First-principles data

formula	space group	case	observed	functional	remark	result
zinc blende ZnS	-	(110) slab, 3.9 Å thick	-	DFT-PBE	-	surface energy per unit area 0.32 J m⁻²
rock salt lithium hydride	-	(110) slab, 8.5 Å thick	-	DFT-PBE	-	EA 1.21 eV
B3 zinc(II) oxide	-	(110) slab, 6.4 Å thick	ZnO (P63mc): ionisation energy = 7.3 eV (n-type, depends on adsorbed gases)	HSE06@PBE	-	VBM depth below vacuum 7.43 eV
Mn<sub>3</sub>Ir	P6<sub>3</sub>/mmc	(0001) slab, 8.0 Å thick	-	DFT (LDA)	doubtful	WF 5.00 eV
indium monotelluride (InTe)	R3m	free-standing 2D crystal, thickness of 2 layers	-	DFT (LDA)	doubtful	VBM depth below vacuum 5.17 eV
CoNbO<sub>4</sub>	C2/m	(110) slab, 7.2 Å thick	-	DFT-PBEsol	-	avg. NN distance r<sub>NN</sub> 1.843 Å; geometric slab thickness excluding atomic radii 6.359 Å; minimum nearest-neighbour distance 1.808 Å
ilmenite-type magnesium metagermanate	-	neutral germanium monovacancy, supercell size: 40 atoms, reference: pure elements	-	DFT-PBEsol	-	defect formation enthalpy ΔH<sub>f</sub> 11.32 eV
Ga<sub>2</sub>SeS	R3m	free-standing 2D crystal, number of layers: 1	-	HSE06@PBE	-	calculated bandgap 2.96 eV
AlIn<sub>3</sub>Sb<sub>2</sub>As<sub>2</sub>	Cmm2	-	-	DFT-PBEsol	-	formation energy -0.14 eV/atom
TiNb<sub>5</sub>Cr<sub>2</sub>C<sub>4</sub>	Pm	-	-	DFT-PBEsol	-	mean nearest-neighbour (NN) distance of chromium for a coordination number of 3 1.987 Å
silicon disulfide (SiS<sub>2</sub>)	P4<sub>2</sub>/nmc	-	-	PBE+D3(BJ)	-	directional harmonic mean hole mass ⟨1/m<sub>h</sub>*⟩⁻¹ 0.969 m₀
Sr<sub>2</sub>Ca<sub>2</sub>SiGe	Pmn2<sub>1</sub>	(100) slab, 4.9 Å thick	-	DFT-PBEsol	-	avg. NN distance r<sub>NN</sub> 2.933 Å; geometric slab thickness excluding atomic radii 3.019 Å; minimum nearest-neighbour distance 2.877 Å